Formula & Space group & Theory & Result \\
\hline
C$_{10}$H$_{12}$CdN$_{10}$O$_4$S$_2$ & P2$_1$/c, monoclinic & r2SCAN+SOC & spin-orbit-induced spin splitting in the valence band 0.00 meV; spin-splitting parameter α of the valence band 0.00 eV Å; energy separation of the spin-split conduction bands 0.00 meV; conduction-band spin-splitting constant α 0.00 eV Å \\
Pd$_8$AgGa$_2$ & C2/m, monoclinic & r²SCAN & electric field gradient (EFG) V$_{zz}$ at silver nuclei -3.25 ×10²¹ V/m²; η of the EFG at Ag 0.10; electric field gradient (EFG) V$_{zz}$ at gallium nuclei -6.72 ×10²¹ V/m²; η of the EFG at Ga 0.44; Ga NQCC (absolute value) 27.8 MHz; position of the highest-frequency peak in the gallium NQR spectrum 14.3 MHz \\